{"compound": "GeSCl", "space_group": "Cm", "method": "r2SCAN+rVV10", "centre of gravity of the occupied Cl 3p states with respect to the top of the valence band [eV]": -2.72}
{"compound": "BaPrCuTe3", "space_group": "Cmcm", "method": "r2SCAN+rVV10", "centre of gravity of the occupied Te 5s states with respect to the top of the valence band [eV]": -10.75, "Te 5p orbital occupancy per atom": 4.9, "centre of gravity of the occupied Te 5p states with respect to the top of the valence band [eV]": -2.37}
{"compound": "ordered Bi2Te2.5S0.5", "space_group": "Cm", "method": "r2SCAN+rVV10", "centre of gravity of the occupied Te 5p states with respect to the top of the valence band [eV]": -2.31, "S 3p orbital occupancy per atom": 4.6, "centre of gravity of the occupied S 3p states with respect to the top of the valence band [eV]": -2.69}
{"compound": "Cs2Cu2ZrSe4", "space_group": "C222", "method": "r2SCAN+rVV10", "centre of gravity of the occupied Se 4p states with respect to the top of the valence band [eV]": -2.42}
{"compound": "KTl2SnBr6", "space_group": "P2_1/c", "method": "r2SCAN+rVV10", "centre of gravity of the occupied Sn 5s states with respect to the top of the valence band [eV]": -6.20, "Sn 5p orbital occupancy per atom": 1.7, "Br 4p orbital occupancy per atom": 5.4, "centre of gravity of the occupied Br 4p states with respect to the top of the valence band [eV]": -2.59}
{"compound": "Rb2Li2CeTe4", "space_group": "C2/m", "method": "r2SCAN+rVV10", "centre of gravity of the occupied Te 5s states with respect to the top of the valence band [eV]": -9.58, "Te 5p orbital occupancy per atom": 4.8, "centre of gravity of the occupied Te 5p states with respect to the top of the valence band [eV]": -1.17}
{"compound": "BaSrPbCl6", "space_group": "P-31c", "method": "r2SCAN+rVV10", "centre of gravity of the occupied Cl 3p states with respect to the top of the valence band [eV]": -1.48}
{"compound": "GaH4Br", "space_group": "P1", "method": "r2SCAN+rVV10", "centre of gravity of the occupied Br 4p states with respect to the top of the valence band [eV]": -2.05}
{"compound": "CsTlCuCl4", "space_group": "P2_1/m", "method": "r2SCAN+U+rVV10", "centre of gravity of the occupied Cu 3d states with respect to the top of the valence band [eV]": -3.73, "Cl 3p orbital occupancy per atom": 5.6, "centre of gravity of the occupied Cl 3p states with respect to the top of the valence band [eV]": -1.84}
{"compound": "RbPuBrCl3", "space_group": "C2/m", "method": "r2SCAN+U", "centre of gravity of the occupied Br 4p states with respect to the top of the valence band [eV]": -2.18, "Cl 3p orbital occupancy per atom": 5.5, "centre of gravity of the occupied Cl 3p states with respect to the top of the valence band [eV]": -2.54}
{"compound": "Cs2LiPbBr5", "space_group": "Cmc2_1", "method": "r2SCAN+rVV10", "centre of gravity of the occupied Br 4p states with respect to the top of the valence band [eV]": -1.18}
{"compound": "K2MgSnBr6", "space_group": "P2_1/c", "method": "r2SCAN+rVV10", "centre of gravity of the occupied Br 4p states with respect to the top of the valence band [eV]": -1.99}
{"compound": "RbSrBiBr6", "space_group": "P-31c", "method": "r2SCAN+rVV10", "centre of gravity of the occupied Br 4p states with respect to the top of the valence band [eV]": -1.09}
{"compound": "K2CuUCl8", "space_group": "P2/m", "method": "r2SCAN+U", "centre of gravity of the occupied U 5f states with respect to the top of the valence band [eV]": -2.55, "Cl 3p orbital occupancy per atom": 5.4, "centre of gravity of the occupied Cl 3p states with respect to the top of the valence band [eV]": -3.16}
{"compound": "CsYHgSe3", "space_group": "Cmcm", "method": "r2SCAN+rVV10", "centre of gravity of the occupied Se 4p states with respect to the top of the valence band [eV]": -1.77}
{"compound": "Ba2YMnS5", "space_group": "Cmc2_1", "method": "r2SCAN+rVV10", "centre of gravity of the occupied S 3p states with respect to the top of the valence band [eV]": -2.01}